Calculated properties

tetragonal PTO(210) slab (space group P4mm) by r²SCAN → E<sub>surf</sub> 0.9 J m-2
Hf<sub>3</sub>WMo(PO<sub>4</sub>)<sub>6</sub> (space group R3) by r²SCAN+U → largest site-resolved magnetic moment 1.70 μB, magnetic polarization J 0.00 T, energy change from FM to the most stable non-FM ordering -30 meV per magnetic atom
Cd<sub>3</sub>BeTe<sub>4</sub>(110) slab (space group I-42m) by r²SCAN+rVV10 → E<sub>surf</sub> 0.4 J m-2
FeNi11Al4 (space group I4/mmm) by r²SCAN → V/N 11 Å3/atom
K2CdO2 (space group Pbcn) by r²SCAN → net magnetic moment μ 0.0 μB per atom
SrCaLaCu<sub>2</sub>ZnSi<sub>3</sub> (space group P6<sub>3</sub>mc) by r²SCAN → V/N 22 Å3/atom
Ba<sub>2</sub>PtScO<sub>3</sub>(101) slab (space group P4/nmm) by r²SCAN → E<sub>surf</sub> 0.6 J m-2
lanthanum(III) selenide (La<sub>2</sub>Se<sub>3</sub>) (space group Pnma) by HSE → computed smallest direct gap 1.30 eV, computed band gap with SOC 1.15 eV [measured: La2Se3 (I-43d): band gap 2.3 eV]
Ti2GeO6 (space group Ibam) by HSEsol → V/N 19 Å3/atom
Y3MoO7 (space group C2221) by r²SCAN+U (remark: the magnetic order is undecided) → net magnetic moment μ 0.1 μB per atom
CuSb (space group P6<sub>3</sub>/mmc) by r²SCAN → shear modulus G 26 GPa, Young's modulus of elasticity 70 GPa
UW<sub>23</sub>N<sub>48</sub>(010) slab (space group C222) by r²SCAN → VBM depth below vacuum 4.7 eV
Th<sub>2</sub>PO<sub>2</sub>(10-14) slab (space group P-3m1) by GGA-PBEsol → vacuum work function 2.6 eV
Mg4SbTe2I (space group I-42m) by r²SCAN+rVV10 → net magnetic moment μ 0.0 μB per atom
LiMg<sub>2</sub>Cu<sub>3</sub> (space group P6<sub>3</sub>/mmc) by r²SCAN → E<sub>form</sub> -0.1 eV per atom
Ge<sub>2</sub>SeS<sub>3</sub> (space group P4<sub>2</sub>/nmc) by r²SCAN+rVV10 → net magnetic moment μ 0.0 μB per atom
ZrAu (space group P4/nmm) by LDA → E<sub>form</sub> -0.6 eV per atom
Ca17CuMo5ReO36 (space group P1), gap: HSE06 by the Bethe-Salpeter equation (on r²SCAN's bands) → BSE-calculated electron–hole binding energy of the lowest-lying spin-singlet exciton 0.742 eV, ΔE<sub>ST</sub> 275.6 meV
CaPo (space group P63/mmc) by HSE → V/N 43 Å3/atom
Ti16Ge8O47Te (space group P1) by HSE → net magnetic moment μ 0.0 μB per atom
Y2AcS4 (space group Cmcm), (001) surface by r²SCAN → E<sub>surf</sub> 0.8 J m-2
Li<sub>3</sub>In<sub>3</sub>GeTe<sub>4</sub>Se<sub>4</sub> (space group P-4) by r²SCAN+rVV10 → B<sub>0</sub> 26 GPa
Ba6Ge5N2 (space group Pmmn) by HSE → computed energy gap 0.0 eV
Co<sub>3</sub>Sn<sub>6</sub>RuTe<sub>6</sub> (space group R-3) by r²SCAN → E<sub>form</sub> -0.2 eV per atom